formula, system, functional, remark, result
Ga2O3 in the amorphous phase, "O atom (neighbours Ga at 1.90 Å (which has 4 O), Ga at 1.94 Å (4 O), Ga at 1.98 Å (5 O); 1.47 Å from the defect) at an O vacancy (charge +2; the missing O was bonded to 4 Ga; nearest metals Ga at 2.1 Å, Ga at 2.1 Å, Ga at 2.3 Å, Ga at 2.4 Å and Ga at 3.1 Å), broadening of 1 eV, energy axis shifted so the ZnO peak matches experiment", LAK with a full core hole on r2SCAN geometries, such values missed their lab check; a learned potential made the glass, O K-edge absorption onset at a cross section of 0.25 Mb 532.59 eV; O K-edge XAS centroid (528–548 eV) 538.75 eV; O K-edge XAS peak position (1st of 3 peaks) 534.0 eV; O K-edge photoabsorption peak location (no. 2 of 3) 539.7 eV; oxygen K-edge NEXAFS peak position (3rd peak out of 3) 543.1 eV
amorphous InGaZnO4 with a low mass density of 4.75 g cm⁻³, "O atom (neighbours Ga at 1.90 Å (which has 4 O), In at 2.02 Å (4 O), In at 2.07 Å (5 O)), no defects, quench #8, broadening = 1 eV, energy calibrated to expt. ZnO peak", LAK with a full core hole on r2SCAN geometries, such values missed their lab check; a learned potential made the glass, O K-edge absorption onset at a cross section of 0.25 Mb 531.70 eV; O K-edge XAS centroid (528–548 eV) 538.61 eV; O K-edge XAS peak position (1st of 4 peaks) 533.4 eV; O K-edge photoabsorption peak location (no. 2 of 4) 536.2 eV; oxygen K-edge NEXAFS peak position (3rd peak out of 4) 542.2 eV; 4th peak energy in O K-XANES (of 4 peaks) 544.5 eV
amorphous indium gallium zinc oxide with an atomic ratio of In:Ga:Zn = 10:1:1, "O atom (of a hydroxyl; neighbours Ga at 1.86 Å (which has 5 O), In at 2.24 Å (6 O); H at 0.996 Å; 1.0 Å from the defect) at interstitial H (charge +1; as a hydroxyl; nearest metals Ga at 2.4 Å, In at 2.6 Å, In at 2.8 Å, In at 2.9 Å and Zn at 3.2 Å), broadening of 1 eV, energy axis shifted so the ZnO peak matches experiment", LAK with a full core hole on r2SCAN geometries, such values missed their lab check; a learned potential made the glass; includes a lasting rearrangement of the glass, O K-edge absorption onset at a cross section of 0.25 Mb 533.80 eV; O K-edge XAS centroid (528–548 eV) 539.34 eV; O K-edge XAS peak position (1st of 3 peaks) 535.6 eV; O K-edge photoabsorption peak location (no. 2 of 3) 538.7 eV; oxygen K-edge NEXAFS peak position (3rd peak out of 3) 546.1 eV
amorphous In-Ga-Zn oxide (In:Ga:Zn = 5:1:6), "O atom (of a hydroxyl; neighbours In at 2.24 Å (which has 6 O), In at 2.25 Å (5 O), Zn at 2.27 Å (5 O); H at 0.970 Å; 0.97 Å from the defect) at interstitial H (charge +1; as a hydroxyl; nearest metals In at 2.6 Å, In at 2.6 Å, Zn at 2.7 Å, Zn at 2.7 Å and In at 3.0 Å), 1 eV broadening, energy scale calibrated to ZnO's measured peak", r2SCAN with half a core hole, such values missed their lab check; a learned potential made the glass, O K-edge absorption onset at a cross section of 0.25 Mb 533.28 eV; O K-edge XAS centroid (528–548 eV) 539.65 eV; O K-edge XAS peak position (1st of 3 peaks) 535.7 eV; O K-edge photoabsorption peak location (no. 2 of 3) 538.3 eV; oxygen K-edge NEXAFS peak position (3rd peak out of 3) 542.0 eV
amorphous In-Ga-Zn oxide (In:Ga:Zn = 1:3:2), "O atom (of a hydroxyl; neighbours In at 2.09 Å (which has 5 O), In at 2.16 Å (6 O); H at 0.986 Å; 0.99 Å from the defect) at interstitial H (charge +1; as a hydroxyl; nearest metals Ga at 2.4 Å, In at 2.5 Å, In at 2.5 Å, Zn at 2.7 Å and Ga at 2.9 Å), 1 eV broadening, energy scale calibrated to ZnO's measured peak", LAK with a full core hole on r2SCAN geometries, such values missed their lab check; a learned potential made the glass, O K-edge absorption onset at a cross section of 0.25 Mb 532.84 eV; O K-edge XAS centroid (528–548 eV) 539.36 eV; O K-edge XAS peak position (1st of 4 peaks) 533.9 eV; O K-edge photoabsorption peak location (no. 2 of 4) 537.8 eV; oxygen K-edge NEXAFS peak position (3rd peak out of 4) 539.8 eV; 4th peak energy in O K-XANES (of 4 peaks) 545.5 eV
amorphous GaZnO_x (Ga/Zn = 1/5), "O atom (neighbours Zn at 1.92 Å (which has 4 O), Zn at 1.96 Å (4 O), Zn at 2.04 Å (5 O), Zn at 2.07 Å (4 O)), no defects, quench #3, broadening = 1 eV, energy calibrated to expt. ZnO peak", r2SCAN with a full core hole, such values missed their lab check; a learned potential made the glass, O K-edge absorption onset at a cross section of 0.25 Mb 532.03 eV; O K-edge XAS centroid (528–548 eV) 538.52 eV; O K-edge XAS peak position (1st of 2 peaks) 535.4 eV; O K-edge photoabsorption peak location (no. 2 of 2) 545.4 eV
amorphous InZnO_x (In/Zn = 2/1), "O atom (of a hydroxyl; neighbours Zn at 2.02 Å (which has 4 O), Zn at 2.13 Å (5 O), In at 2.24 Å (6 O); H at 0.982 Å; 0.98 Å from the defect) at interstitial H (charge +1; as a hydroxyl; nearest metals Zn at 2.3 Å, In at 2.6 Å, In at 2.6 Å, Zn at 2.6 Å and In at 2.9 Å), broadening of 1 eV, energy axis shifted so the ZnO peak matches experiment", LAK with a full core hole on r2SCAN geometries, such values missed their lab check; a learned potential made the glass, O K-edge absorption onset at a cross section of 0.25 Mb 534.02 eV; O K-edge XAS centroid (528–548 eV) 539.12 eV; O K-edge XAS peak position (1st of 2 peaks) 536.7 eV; O K-edge photoabsorption peak location (no. 2 of 2) 540.0 eV
amorphous In-Ga oxide (In:Ga = 1:2), "O atom (neighbours Ga at 1.84 Å (which has 4 O), Ga at 2.08 Å (5 O), In at 2.11 Å (6 O)), defect-free, quenched sample 7, 1 eV broadening, energy scale calibrated to ZnO's measured peak", r2SCAN with a full core hole, such values missed their lab check; a learned potential made the glass, O K-edge absorption onset at a cross section of 0.25 Mb 532.05 eV; O K-edge XAS centroid (528–548 eV) 538.39 eV; O K-edge XAS peak position (1st of 3 peaks) 535.0 eV; O K-edge photoabsorption peak location (no. 2 of 3) 538.1 eV; oxygen K-edge NEXAFS peak position (3rd peak out of 3) 541.3 eV
amorphous indium gallium zinc oxide with an atomic ratio of In:Ga:Zn = 1:3:6, "O atom (neighbours Ga at 1.83 Å (which has 4 O), Ga at 1.85 Å (4 O), Zn at 2.36 Å (5 O)), no defects, quench #5, broadening = 1 eV, energy calibrated to expt. ZnO peak", r2SCAN with half a core hole, such values missed their lab check; a learned potential made the glass, O K-edge absorption onset at a cross section of 0.25 Mb 532.04 eV; O K-edge XAS centroid (528–548 eV) 538.59 eV; O K-edge XAS peak position (1st of 4 peaks) 535.2 eV; O K-edge photoabsorption peak location (no. 2 of 4) 536.4 eV; oxygen K-edge NEXAFS peak position (3rd peak out of 4) 541.2 eV; 4th peak energy in O K-XANES (of 4 peaks) 544.5 eV
amorphous indium gallium zinc oxide with an atomic ratio of In:Ga:Zn = 2:3:1, "O atom (of a hydroxyl; neighbours In at 2.20 Å (which has 6 O), In at 2.22 Å (6 O); H at 0.974 Å; 0.97 Å from the defect) at interstitial H (charge +1; as a hydroxyl; nearest metals Ga at 2.6 Å, In at 2.7 Å, In at 2.7 Å, Zn at 3.2 Å and Ga at 3.2 Å), broadening of 1 eV, energy axis shifted so the ZnO peak matches experiment", r2SCAN with a full core hole, such values missed their lab check; a learned potential made the glass; includes a lasting rearrangement of the glass, O K-edge absorption onset at a cross section of 0.25 Mb 533.26 eV; O K-edge XAS centroid (528–548 eV) 538.87 eV; O K-edge XAS peak position (1st of 2 peaks) 535.5 eV; O K-edge photoabsorption peak location (no. 2 of 2) 538.0 eV
amorphous indium gallium zinc oxide with an atomic ratio of In:Ga:Zn = 2:1:3, "O atom (neighbours Zn at 1.93 Å (which has 4 O), Zn at 2.01 Å (3 O), Ga at 2.02 Å (4 O), Zn at 2.02 Å (4 O); 2.64 Å from the defect) at an O vacancy (charge 0; the missing O was bonded to 2 In, 1 Ga and 1 Zn; nearest metals In at 1.7 Å, Zn at 1.9 Å, Ga at 2.1 Å, In at 2.7 Å and Zn at 3.7 Å), broadening of 1 eV, energy axis shifted so the ZnO peak matches experiment", r2SCAN with a full core hole, such values missed their lab check; a learned potential made the glass, O K-edge absorption onset at a cross section of 0.25 Mb 531.52 eV; O K-edge XAS centroid (528–548 eV) 538.82 eV; O K-edge XAS peak position (1st of 2 peaks) 535.3 eV; O K-edge photoabsorption peak location (no. 2 of 2) 540.8 eV
amorphous In-Zn oxide (In:Zn = 1:1), hydroxyl's O at interstitial H (charge +1), LAK with a full core hole on r2SCAN geometries, such values missed their lab check; a learned potential made the glass; some sites aren't minima in HSE06; some sites include a lasting rearrangement of the glass, "onset energy E_onset of the O K absorption edge at 0.25 Mb (average of 28 site values, 1 eV broadening, calibrated against the measured ZnO peak) 533.21 eV; minimum O K-edge absorption onset over 28 sites (cross-section threshold 0.25 Mb, 1 eV broadening, calibrated to the measured ZnO peak) 532.38 eV; highest O K-edge XAS onset energy among 28 sites (at a cross section of 0.25 Mb, broadened by 1 eV, aligned to the experimental ZnO peak) 533.94 eV; 1σ(E_onset) for O K-edge absorption over 28 sites 0.40 eV; O K-edge absorption onset averaged over the 9 sites bonded to 2 In and 1 Zn (0.25 Mb threshold, 1 eV broadening, calibrated to the measured ZnO peak) 533.15 eV; mean O K-edge absorption onset over the 8 sites bonded to 3 In (cross-section threshold 0.25 Mb, 1 eV broadening, calibrated to the measured ZnO peak) 532.92 eV"
amorphous GaZnO_x (Ga/Zn = 1/2), "O atom (neighbours Zn at 1.88 Å (which has 4 O), Zn at 1.91 Å (3 O), Zn at 1.93 Å (4 O)), no defects, quench #4, broadening = 1 eV, energy calibrated to expt. ZnO peak", r2SCAN with a full core hole, such values missed their lab check; a learned potential made the glass, O K-edge absorption onset at a cross section of 0.25 Mb 531.76 eV; O K-edge XAS centroid (528–548 eV) 538.46 eV; O K-edge XAS peak position (1st of 3 peaks) 534.0 eV; O K-edge photoabsorption peak location (no. 2 of 3) 541.9 eV; oxygen K-edge NEXAFS peak position (3rd peak out of 3) 544.1 eV
amorphous InGaO_x (In/Ga = 1/5), "O atom (neighbours Ga at 1.78 Å (which has 4 O), Ga at 1.78 Å (4 O)), no defects, quench #6, broadening = 1 eV, energy calibrated to expt. ZnO peak", LAK with a full core hole on r2SCAN geometries, such values missed their lab check; a learned potential made the glass, O K-edge absorption onset at a cross section of 0.25 Mb 531.51 eV; O K-edge XAS centroid (528–548 eV) 538.24 eV; O K-edge XAS peak position (1st of 4 peaks) 534.1 eV; O K-edge photoabsorption peak location (no. 2 of 4) 536.4 eV; oxygen K-edge NEXAFS peak position (3rd peak out of 4) 538.1 eV; 4th peak energy in O K-XANES (of 4 peaks) 540.6 eV
amorphous indium gallium zinc oxide with an atomic ratio of In:Ga:Zn = 4:1:1, "O atom (neighbours In at 2.16 Å (which has 6 O), In at 2.16 Å (6 O), In at 2.23 Å (6 O), In at 2.24 Å (6 O)), no defects, quench #7, broadening = 1 eV, energy calibrated to expt. ZnO peak", r2SCAN with half a core hole, such values missed their lab check; a learned potential made the glass, O K-edge absorption onset at a cross section of 0.25 Mb 531.59 eV; O K-edge XAS centroid (528–548 eV) 538.23 eV; O K-edge XAS peak position (1st of 2 peaks) 533.6 eV; O K-edge photoabsorption peak location (no. 2 of 2) 538.9 eV
amorphous In-Ga-Zn oxide (In:Ga:Zn = 1:2:1), "O atom (of a hydroxyl; neighbours Ga at 1.87 Å (which has 4 O), Zn at 2.10 Å (5 O); H at 0.985 Å; 0.98 Å from the defect) at interstitial H (charge +1; as a hydroxyl; nearest metals Ga at 2.4 Å, Ga at 2.8 Å, Ga at 2.8 Å, Zn at 2.8 Å and Ga at 2.9 Å), 1 eV broadening, energy scale calibrated to ZnO's measured peak", r2SCAN with a full core hole, such values missed their lab check; a learned potential made the glass; includes a lasting rearrangement of the glass, O K-edge absorption onset at a cross section of 0.25 Mb 533.53 eV; O K-edge XAS centroid (528–548 eV) 539.54 eV; energy of the sole O K-edge XANES peak 537.6 eV
amorphous In-Ga-Zn oxide (In:Ga:Zn = 1:4:1), "O atom (of a hydroxyl; neighbours Ga at 1.91 Å (which has 4 O), Ga at 1.93 Å (5 O); H at 0.983 Å; 0.98 Å from the defect) at interstitial H (charge +1; as a hydroxyl; nearest metals Ga at 2.4 Å, Ga at 2.4 Å, Ga at 2.8 Å, Zn at 2.9 Å and Ga at 3.0 Å), 1 eV broadening, energy scale calibrated to ZnO's measured peak", r2SCAN with a full core hole, such values missed their lab check; a learned potential made the glass, O K-edge absorption onset at a cross section of 0.25 Mb 534.38 eV; O K-edge XAS centroid (528–548 eV) 539.63 eV; energy of the sole O K-edge XANES peak 537.8 eV
amorphous InZnO_x (In/Zn = 5/1), "O atom (neighbours Zn at 2.07 Å (which has 5 O), In at 2.08 Å (5 O), In at 2.10 Å (6 O), In at 2.20 Å (6 O)), no defects, quench #1, broadening = 1 eV, energy calibrated to expt. ZnO peak", r2SCAN with a full core hole, such values missed their lab check; a learned potential made the glass, O K-edge absorption onset at a cross section of 0.25 Mb 531.40 eV; O K-edge XAS centroid (528–548 eV) 538.79 eV; O K-edge XAS peak position (1st of 2 peaks) 533.0 eV; O K-edge photoabsorption peak location (no. 2 of 2) 539.0 eV
amorphous indium gallium zinc oxide with an atomic ratio of In:Ga:Zn = 1:1:2, "O atom (of a hydroxyl; neighbours Zn at 2.10 Å (which has 4 O), In at 2.18 Å (6 O), In at 2.35 Å (5 O); H at 0.996 Å; 1.0 Å from the defect) at interstitial H (charge +1; as a hydroxyl; nearest metals Zn at 2.2 Å, Zn at 2.5 Å, In at 2.6 Å, In at 2.8 Å and In at 2.8 Å), broadening of 1 eV, energy axis shifted so the ZnO peak matches experiment", r2SCAN with half a core hole, such values missed their lab check; a learned potential made the glass, O K-edge absorption onset at a cross section of 0.25 Mb 533.30 eV; O K-edge XAS centroid (528–548 eV) 539.76 eV; energy of the sole O K-edge XANES peak 540.5 eV
amorphous indium gallium zinc oxide with an atomic ratio of In:Ga:Zn = 3:2:1, "O atom (neighbours Ga at 1.85 Å (which has 4 O), Ga at 1.93 Å (5 O), In at 2.17 Å (6 O)), no defects, quench #7, broadening = 1 eV, energy calibrated to expt. ZnO peak", LAK with a full core hole on r2SCAN geometries, such values missed their lab check; a learned potential made the glass, O K-edge absorption onset at a cross section of 0.25 Mb 532.17 eV; O K-edge XAS centroid (528–548 eV) 538.60 eV; O K-edge XAS peak position (1st of 3 peaks) 533.9 eV; O K-edge photoabsorption peak location (no. 2 of 3) 537.0 eV; oxygen K-edge NEXAFS peak position (3rd peak out of 3) 541.5 eV
amorphous In-Zn oxide (In:Zn = 1:2), "O atom (of a hydroxyl; neighbours Zn at 1.99 Å (which has 4 O), Zn at 2.03 Å (4 O), Zn at 2.12 Å (6 O); H at 0.986 Å; 0.99 Å from the defect) at interstitial H (charge +1; as a hydroxyl; nearest metals Zn at 2.3 Å, Zn at 2.4 Å, In at 2.5 Å, Zn at 2.5 Å and Zn at 2.6 Å), 1 eV broadening, energy scale calibrated to ZnO's measured peak", r2SCAN with a full core hole, such values missed their lab check; a learned potential made the glass, O K-edge absorption onset at a cross section of 0.25 Mb 533.60 eV; O K-edge XAS centroid (528–548 eV) 539.59 eV; energy of the sole O K-edge XANES peak 539.0 eV
amorphous GaZnO_x (Ga/Zn = 1/1), "O atom (neighbours Ga at 1.79 Å (which has 4 O), Ga at 1.80 Å (4 O)), no defects, quench no. 8, restructured to lower energy, spectral broadening 1 eV, energy calibration based on the experimental peak position of ZnO", r2SCAN with half a core hole, such values missed their lab check; a learned potential made the glass, O K-edge absorption onset at a cross section of 0.25 Mb 531.64 eV; O K-edge XAS centroid (528–548 eV) 538.91 eV; O K-edge XAS peak position (1st of 4 peaks) 534.7 eV; O K-edge photoabsorption peak location (no. 2 of 4) 539.1 eV; oxygen K-edge NEXAFS peak position (3rd peak out of 4) 544.7 eV; 4th peak energy in O K-XANES (of 4 peaks) 547.1 eV
amorphous Ga-Zn oxide (Ga:Zn = 5:1), "O atom (neighbours Ga at 1.83 Å (which has 4 O), Ga at 1.91 Å (4 O), Zn at 2.00 Å (5 O); 2.59 Å from the defect) at an O vacancy (charge 0; the missing O was bonded to 3 Ga; nearest metals Ga at 1.5 Å, Ga at 1.8 Å, Ga at 2.4 Å, Zn at 3.2 Å and Ga at 3.5 Å), 1 eV broadening, energy scale calibrated to ZnO's measured peak", LAK with a full core hole on r2SCAN geometries, such values missed their lab check; a learned potential made the glass, O K-edge absorption onset at a cross section of 0.25 Mb 531.94 eV; O K-edge XAS centroid (528–548 eV) 538.55 eV; O K-edge XAS peak position (1st of 5 peaks) 535.2 eV; O K-edge photoabsorption peak location (no. 2 of 5) 538.0 eV; oxygen K-edge NEXAFS peak position (3rd peak out of 5) 540.5 eV; 4th peak energy in O K-XANES (of 5 peaks) 542.7 eV
amorphous In-Ga-Zn oxide (In:Ga:Zn = 2:1:1), "O atom (neighbours In at 2.01 Å (which has 4 O), In at 2.11 Å (6 O), In at 2.13 Å (6 O)), defect-free, quenched sample 7, 1 eV broadening, energy scale calibrated to ZnO's measured peak", r2SCAN with a full core hole, such values missed their lab check; a learned potential made the glass, O K-edge absorption onset at a cross section of 0.25 Mb 531.11 eV; O K-edge XAS centroid (528–548 eV) 538.59 eV; O K-edge XAS peak position (1st of 3 peaks) 532.8 eV; O K-edge photoabsorption peak location (no. 2 of 3) 535.9 eV; oxygen K-edge NEXAFS peak position (3rd peak out of 3) 537.8 eV